Computed values

formula  case  functional  remark  activation energy of the reaction from the adsorbed state, from the local Arrhenius slope at 250 °C [eV]  lg(k/s⁻¹) for the reaction starting from the adsorbed state, 250 °C  log10 of the rate constant of the reverse reaction in s⁻¹ at 250 °C  log10 γ (γ = reaction probability per collision) at 250 °C
clean TiN(100) surface  reaction pyridine → C5H4N* + H* (by C-H scission, on the surface's metal atoms), at a gas pressure of 10 Pa, in a 1.16 nm² simulation cell  transition-state theory on rev-vdW-DF2//r2SCAN+rVV10  this method missed its lab check on sticking probabilities; its electronic state is in doubt  1.05  4.1  7.8  -5.4